First-principles data

Within PBEsol on rescaled r2SCAN geometries, C migration by the interstitial mechanism in MoN (space group Pnma) (at rest C takes a site of N and pushes that atom out) (remark: not checked against measurements; a lower path may have been missed; reaching this path from the most stable site may cost more) is found to have an energy barrier to diffusion parallel to the (100) plane uncorrected for zero-point vibrations of 3.39 eV and a diffusion barrier in the (100) plane with r2SCAN zero-point correction of 3.37 eV.